compound	space group	case	functional	electron affinity χ [eV]
dialuminum trisulfide (Al<sub>2</sub>S<sub>3</sub>)	#12	(100) face, 14.9 Å film	DFT-r2SCAN	4.29
Mg<sub>3</sub>HfTi<sub>2</sub>N<sub>6</sub>(010) surface	#12	13.8 Å film	DFT-r2SCAN	3.57
CaMg<sub>5</sub>P<sub>4</sub>(11-20) surface	#164	6.3 Å film	DFT-PBEsol	3.65
Ga<sub>2</sub>Al<sub>3</sub>Sb<sub>5</sub>(100) surface	#119	8.7 Å film	DFT (LDA)	4.17
TlHBr<sub>2</sub>	-	(100)-cut slab, about 7 Å thick (on the ordered crystal's own axes)	HISS+SOC	3.23
HfZr<sub>3</sub>Se<sub>8</sub>	#166	2D sheet, 1 layer	HISS+SOC	5.01
ScSbO<sub>4</sub>(001) surface	#14	13.2 Å film	r²SCAN+D3(BJ)	4.39
AgBiF4	P4/mmm	(101) surface, 13.0 Å film	DFT-PBEsol	4.25